Calculated properties

[r²SCAN molecular dynamics] clean Si(100)-p(2×2) buckled-dimer surface after addition of 3.4 Cl atoms per nm², recoil ejection of SiCl from the surface, individual trajectory after a 9.252 eV surface-normal kick toward the vacuum on SiCl as a whole, linked to the slab by 3 Si–Si bonds, its Si located 1.94 Å below the uppermost atom, 1.18 nm² cell at 0 K: SiCl kinetic energy perpendicular to the surface at 119.84 fs = 0.80 eV, SiCl kinetic energy perpendicular to the surface at 157.23 fs = 0.61 eV